Within HSE06 + transition-state theory with a kT/h prefactor, a regular Si-N bond near the interface of nitrided SiO2 on Si(001) (1.5 Å into the amorphous SiO2 from interface 1, total charge 0, reaction: Si-N + H2 → Si-H + H-N) (remark: one path at one site in one model; may include a change elsewhere in the stack; the reactants have a lower arrangement; not checked against measurements) is found to have an order of magnitude, log10(k/s⁻¹), of the forward rate with zero-point vibrational energy correction at 125 °C of -12.2 and an order of magnitude, log10(k/s⁻¹), of the forward rate with zero-point vibrational energy correction at 400 °C of -1.7. Within r2SCAN + transition-state theory with a kT/h prefactor, a Si dangling bond (back-bonded to two Ge and one Si) near the HfO2/SiO2/Si0.75Ge0.25(001) interface with Si0.75Ge0.25 strained to Si (0.6 Å into the Si0.75Ge0.25 from interface 4, the lower (001) face of Si0.75Ge0.25 against SiO2, total charge -1, reaction: Si-H + H in a bond of the channel → bare Si + H2) (remark: one path at one site in one model; the bonds that change differ from those named; the same calculation in HSE06 missed its lab check) is found to have an order of magnitude, log10(k/s⁻¹), of the forward rate with zero-point vibrational energy correction at 125 °C of 1.2, an order of magnitude, log10(k/s⁻¹), of the forward rate with zero-point vibrational energy correction at 400 °C of 6.2, a decadic logarithm of the ZPVE-corrected rate constant of the reverse reaction in s⁻¹ at 125 °C of 9.4 and a decadic logarithm of the ZPVE-corrected rate constant of the reverse reaction in s⁻¹ at 400 °C of 11.1.